Y6As2P3Te in C2/m
functional: r²SCAN
density of states at the Fermi level with spin-orbit coupling: 0.17 per eV per atom

Ta5AlB2 in I4/mcm, No. 140
functional: r²SCAN
density of states at the Fermi level with spin-orbit coupling: 0.42 per eV per atom
E_coh with spin-orbit coupling: 7.23 eV/atom